When atomic C adsorbed on Ir(111) precovered with 3.9 CO per nm² (1.03 nm² cell) is calculated with rev-vdW-DF2, the nearest-neighbour C_ads–Ir_surf distance is 1.94 angstrom.